Computed values

Compound & Space group & System & Functional & Remark & Result & experiment \\
\hline
BaSrZrTiO₆ & Pmm2 & - & vdW-DF-C09 & - & computed band gap 2.39 eV & - \\
Li₂MnF₆ & P3̄1c & spin-restricted & PBE & - & energy relative to the ferromagnetic start 1994 meV per Mn atom & - \\
Ni3Ag3Sn2 & Pmm2 & - & MACE-MPA-0 (machine-learned potential) & - & lowest optical phonon at the zone centre (negative if imaginary) 55.83 cm⁻¹ & - \\
BiSbTe3 & - & sheet & PBE & - & lattice constant a 4.358 Å; mean distance to the nearest neighbour 3.076 Å; height between the outermost atoms 7.490 Å & - \\
GaN & - & ε_biax = -0.5% in the (0001) plane & PBE & - & mean electronic relative permittivity 5.733; long-wavelength refractive index (mean over directions) 2.394 & unstrained GaN (P63mc): refractive index 2.33; unstrained GaN (wurtzite, P63mc): electronic permittivity 5.4 \\
KAuS5 & Ibam & +2.4% shear strain between [010] and [001] & PBE & doubtful: the differences between the cells may be largely numerical noise or rounding & hole mass (harmonic mean over directions) 1.795 m_e & - \\
Ge₇Si & P3m1 & - & PBEsol & without LO-TO splitting & top optical phonon 385 cm⁻¹ & - \\
rutile ZnF2 & P42/mnm & +0.8% biaxial strain in the (001) plane & PBE & - & strain normal to the (001) plane -0.706 % & - \\